{"formula": "ThMgAu2(110) slab", "sg": "Fm-3m, cubic", "xc": "DFT (r2SCAN)", "workfunction [eV]": 3.3}